Calculated properties

crystal	symmetry	system	method	remark	result
BaCuP₂O₇	P1̄	(010) facet, top layer 2 O, then Cu	r²SCAN	-	azimuthally averaged tensile surface stress 0.4 N/m
zuktamrurite (FeP₂)	-	Si dopant on a P site (SiP)	r²SCAN with HSE06 band edges	-	emission FWHM at 300 K for electron capture in charge state 0 0.23 eV
CH10AlFN2O6P2	Cmcm	O vacancy, site 16h at 0.08 0.16 0.57, in equilibrium with the phases into which the crystal would decompose	r²SCAN+rVV10 with HSE06 band edges	further charges may be stable	defect formation energy E^f for a mid-gap Fermi level 2.00 eV
Rb₃Sc₂Cl₉	R3̄c	(101̄1) facet, top layer Cl (out of RbCl₃), then RbCl₂ (out of RbCl₃), Sc, Cl, RbCl, Cl, Sc, RbCl₃, RbCl₃ and Sc, from the bulk band edges	r²SCAN+rVV10	-	E_vac − E_VBM 7.76 eV
CaV₂O₆	C2/m	(201̄) facet, top layer O, then V	r²SCAN	-	γ_surf 0.44 J/m²
β-V2O5	P21/m	Si on V's site, site 2e at 0.2 0.25 0.4	r²SCAN+rVV10 with HSE06 band edges	-	E_ZPL (electron capture, initial charge 0) 1.90 eV; E_rel (e⁻ capture at q = 0) 1.03 eV; ⟨ħω⟩ (e⁻ capture, initial q = 0) 66 meV; Huang–Rhys factor (lower bound) for electron capture in the 0 charge state 15.7; classical energy barrier to non-radiative electron capture by the defect in charge state 0 0.18 eV; luminescence peak if a centre of charge 0 captures an electron radiatively 0.87 eV
InAl₂P₃	Cc	P on the Al site (PAl), Wyckoff position 4a (0.0, 0.42, 1)	HSE	-	(1+/2+) double donor level above the valence band 1.32 eV; (1+/2+) double donor level below the conduction band 1.00 eV; (0/1+) donor level above the valence band 1.41 eV; (0/1+) donor level below the conduction band 0.91 eV; (1−/0) acceptor level above the valence band 2.23 eV; (1−/0) acceptor level below the conduction band 0.09 eV
BaAsSe₃	P2₁/c	As vacancy (VAs)	r²SCAN+rVV10 with HSE06 band edges	further charges may be stable	FWHM at 300 K of the luminescence from hole capture by a centre of charge -1 0.39 eV